Calculated properties

When the Ti–Ti solute pair (both atoms on Mo lattice sites) in molybdenum [Im3̄m] (supercell of 108 sites, pair distance 4.47 Å, ideal sites 4.46 Å apart, 2 shared host neighbours) is calculated with RPBE on rescaled r2SCAN geometries (remark: the same calculation in r2SCAN missed its lab check on indium's pairs in Cu and Ag), the binding energy (positive if they attract) is -0.042 eV.